Calculations on the neutral point defect V_{Ga} (9-fold site) in Mg₄LaGa₃ [P4/mmm] (32-atom supercell, referenced to the pure elements) with DFT (PBEsol) yield a formation energy E_f of 1.74 eV.
Calculations on KNa₂VSe₄(100) [I4̄2m] (slab thickness = 3.7 Å) with BEEF-vdW yield an electron affinity of 4.25 eV.
With PET-OMAD-S (machine-learned potential), we obtain for the point defect Cu_{Sn} in Ti₃Sn [Pm3̄m] (substitution level 1/8) a substitution energy of 1.50 eV.
Calculations on a neutral Te interstitial in Pd2Te3 [P-3m1] (30-atom cell, Te-rich) with PET-OMAD-S (machine-learned potential) yield a formation energy E_f of 1.48 eV.
Calculations on InGaAlAs₃(112̄0) [P3m1] (slab thickness = 4.1 Å) with HSE06 hybrid DFT yield a mean NN distance of 2.430 Å, a vertical distance between the film's topmost and bottommost nuclei of 2.838 Å and a smallest interatomic separation of 2.389 Å.
Calculations on Y substituting for W in wolframite-type MgWO4 [P2/c] (1 in 8) with optB86b-vdW yield a net μ_spin per cell of 3.001 μ_B and a maximum atom-resolved spin moment of 0.591 μ_B.
With GFN1-xTB (tight binding), we obtain for Sn₅Ge₃Si₄ [P3m1] a Voigt–Reuss–Hill shear modulus of 23.32 GPa, a Hill-averaged Young's modulus of 62.15 GPa, a stiffness matrix element C11 of 93.16 GPa, a stiffness matrix element C12 of 41.17 GPa, a stiffness matrix element C13 of 41.85 GPa and a stiffness matrix element C33 of 126.1 GPa.
Calculations on Nb₃Mo₅ [Im3̄m] with HSE06 hybrid DFT yield a D(E) averaged from about 0.4 eV below to about 0.4 eV above EF of 0.474 states/eV per atom.
Calculations on ScRhCuAl(110) [F4̄3m] (slab thickness = 10.9 Å) with HISS yield a workfunction of 3.98 eV.
With SOGGA, we obtain for a neutral C interstitial in Au2Cu2Sn3Bi [P3m1] (32-atom cell, from the pure elements) (remark: doubtful: it includes the strain energy of another functional's geometry) a formation energy E_f of 3.68 eV.
With r2SCAN+rVV10, we obtain for the point defect Pb_{As} (site 2 of 3) in La₂VRh₃As₄ [C222] (substitution level 1/12) a D(E) averaged from about 0.4 eV below to about 0.4 eV above EF of 0.483 states/eV per atom, a spin polarization near the Fermi level of 8.07 %, a net μ_spin per cell of 7.061 μ_B and a maximum atom-resolved spin moment of 2.216 μ_B.
Calculations on ordered Cd₀.₆Zn₀.₄S(100) [C2] (slab thickness = 17.9 Å) with HSE06 hybrid DFT yield a mean NN distance of 2.360 Å, a vertical distance between the film's topmost and bottommost nuclei of 18.02 Å and a smallest interatomic separation of 2.131 Å.
With SOGGA, we obtain for a neutral Sn interstitial in Au3In4Sn2 [P-3m1] (36-atom cell, from the pure elements) (remark: doubtful: it includes the strain energy of another functional's geometry) a formation energy E_f of 1.15 eV.
With optB86b-vdW, we obtain for Nb4Ru5Zn [P4/mmm] a D(E) averaged from about 0.4 eV below to about 0.4 eV above EF of 1.028 states/eV per atom.
Calculations on Ta₅W(110) [P4/mmm] (slab thickness = 9.2 Å) with HSE06 hybrid DFT yield a calculated bandgap of 0.00 eV.
With r2SCAN meta-GGA, we obtain for TaIrNiZn [I4̄m2] a unit-cell edge length a of 3.902 Å and a unit cell dimension c of 7.285 Å.
Calculations on Mg₂Rh₃Si [Cmmm] with r2SCAN meta-GGA yield an atomic volume of 13.8 Å3/atom.
Calculations on ordered Ta₀.₅Nb₁.₅C(100) [Pmn2₁] (slab thickness = 9.2 Å) with r2SCAN meta-GGA yield a surface energy per unit area of 3.33 J/m^2.
With DFT (PBEsol), we obtain for the point defect Bi_{S} (next to 1 Ag, 2 Y and 1 Zr) in YAgZrS₄ [Imma] (substitution level 1/16) (remark: doubtful) a net μ_spin per cell of 0.116 μ_B and a maximum atom-resolved spin moment of 0.032 μ_B.
Calculations on the point defect P_{O} (site 1 of 2) in dititanium trioxide (Ti₂O₃) [Immm] (substitution level 1/27) with r2SCAN meta-GGA yield a substitution energy of 5.79 eV.
Calculations on the neutral point defect V_{Mg} (site 3 of 4) in ordered Mg₀.₈Cd₀.₂Te [Cm] (30 atoms/cell) with DFT (PBEsol) (remark: doubtful: the moment doesn't fit the electron count, so bands are partly filled on this k-mesh) yield a net μ_spin per cell of 1.546 μ_B and a maximum atom-resolved spin moment of 0.171 μ_B.
Calculations on CaBe2Ge2-type TbIr₂Si₂ with MVS yield a net magnetization of 1.25 μB per atom.
Calculations on the point defect Ag_{Co} in cubic Laves phase TiCo₂ (substitution level 1/16) with r2SCAN meta-GGA yield a unit-cell edge length a of 6.644 Å, a mean dopant-site bond length (CN = 6) of 2.455 Å and a relative variation of the volume per atom of 3.028 %.
With r2SCAN meta-GGA, we obtain for the neutral point defect V_{Cd} in Mg₃Cd₂ZnTe₆ [P4̄m2] (48-atom supercell, referenced to the pure elements) (remark: doubtful) a formation energy E_f of 3.17 eV.